Computed values

compound; case; theory; remark; activation energy relative to the separately adsorbed reactants [eV]
reaction Rh(Me-amd)(CO)2* + H* → Rh(CO)2* + HMe-amd* on Rh(111); HMe-amd: N,N'-dimethylacetamidine, Me-amd: N,N'-dimethylacetamidinate; optB88-vdW//rev-vdW-DF2; "the same calculation in rev-vdW-DF2 missed its lab check; DFT didn't follow the whole path"; 0.83
the reaction Cu(dmap)* + H* → Cu* + Hdmap* on Cu(111); Hdmap: 1-dimethylamino-2-propanol, dmap: 1-dimethylamino-2-propoxide; optB88-vdW//rev-vdW-DF2; "the same calculation in rev-vdW-DF2 missed its lab check; the saddle is only one stage's, and another may be higher; DFT didn't follow the whole path"; 0.87
the reaction Si2H6* + Cl* → SiH3SiH2* + HCl* on Si-terminated hexagonal MoSi2(10-11); -; optB88-vdW//rev-vdW-DF2; the same calculation in rev-vdW-DF2 missed its lab check; 1.84
reaction Ni(iPr-amd)* + H* → Ni* + HiPr-amd* on Si-terminated NiSi2(111); HiPr-amd: N,N'-diisopropylacetamidine, iPr-amd: N,N'-diisopropylacetamidinate; r2SCAN+rVV10//rev-vdW-DF2; "the same calculation in rev-vdW-DF2 missed its lab check; a much lower path may exist"; 1.76
reaction Ir(MeCp)(chd)* + H* → Ir(chd)* + MeCpH* on Ir(111); MeCpH: 1-methylcyclopentadiene, chd: 1,3-cyclohexadiene; optB88-vdW//rev-vdW-DF2; "the same calculation in rev-vdW-DF2 missed its lab check; only an estimate, as no saddle converged"; 1.10
the reaction Ru(EtCp)(dmpd)* + O* → Ru(cyclo[C(CH2CH3)CCHCHCH])(dmpd)* + OH* on Ru(10-15); dmpd: 2,4-dimethylpentadienyl; optB88-vdW//rev-vdW-DF2; "the same calculation in rev-vdW-DF2 missed its lab check; the barrier may be far too high, as the path may not begin at the reactant's lowest pose"; 1.78
the reaction Ni(iPr-amd)2* + H* → Ni(iPr-amd)* + HiPr-amd* on Ni/Si-terminated NiSi(111); HiPr-amd: N,N'-diisopropylacetamidine, iPr-amd: N,N'-diisopropylacetamidinate; rev-vdW-DF2; "this method missed its lab check; the path may rise further; the barrier may be far too high, as the path may not begin at the reactant's lowest pose; only an estimate, as no saddle converged"; 1.90
the reaction Ti(CH3)Cl3* + SiCl3* → Ti(CH3)Cl2* + SiCl4* on Si-terminated C54-TiSi2(111); -; optB88-vdW//rev-vdW-DF2; "the same calculation in rev-vdW-DF2 missed its lab check; only an estimate, as no saddle converged"; 1.33